Q: What does a mean-field microkinetic model on rev-vdW-DF2 (worse than guessing on published processes) give for thermal ALD of TaN on N-terminated ε-TaN(10-11) from TaCl5, then N2H4 (doses: 10 Pa for 2 s then 100 Pa for 10 s, with 5 s purges) (remark: this model missed its lab check; the model lacks some of a nitride's states, so a lack of growth may be false; by-products leave only because the model's crowding weakens their binding; self-limited growth; the amount may depend on the film's assumed reach)?
A: The net N growth per cycle at 300 °C is 0.32 atoms/nm², the net Ta growth per cycle at 300 °C is 0.26 atoms/nm², the net N growth per cycle at 400 °C is 0.58 atoms/nm² and the net Ta growth per cycle at 400 °C is 0.52 atoms/nm².

Task: estimate the a mean-field microkinetic model on optB88-vdW//rev-vdW-DF2 (worse than guessing on published processes) result for thermal ALD, film: TiN, starting surface: TiN(100), mixed N/Ti termination, pulse sequence: TiBr₄, (CH₃)₂NNH₂ (doses: 10 Pa for 2 s then 100 Pa for 10 s, with 5 s purges) (remark: this model missed its lab check; the model lacks some of a nitride's states, so a lack of growth may be false; no growth of TiN; that may be false, as this functional puts deposition too far uphill).
Answer: net N growth per cycle at 100 °C 0.00 atoms/nm², net Ti growth per cycle at 100 °C 0.00 atoms/nm², net N growth per cycle at 200 °C 0.00 atoms/nm², net Ti growth per cycle at 200 °C 0.00 atoms/nm², net N growth per cycle at 300 °C 0.00 atoms/nm² and net Ti growth per cycle at 300 °C 0.00 atoms/nm²